monoclinic zirconium vanadium selenide (ZrVSe₄) (Pc, #7) by DFT-PBEsol → volume 21.2 Å³/atom
B1 HfC by DFT (LDA) → bulk modulus B 268 GPa [observed: bulk modulus = 241 GPa (298 K)]
rhombohedral gallium aluminum sulfide (Ga₃AlS₆) (R3, #146), Pb substitutional on Ga (site 2 of 3), substituted fraction x = 1/9 by HSE06+D3(BJ) (remark: doubtful) → theoretical widest gap in the density of states around EF 0.377 eV, total magnetic moment per cell 0.977 μB
orthorhombic Ga₂PSb (Pmn2₁, #31), (100) surface plane, 6.2 Å thick film by PBE+D3(BJ) (remark: doubtful: it includes the strain energy of another functional's geometry) → surface energy σ 0.68 J/m2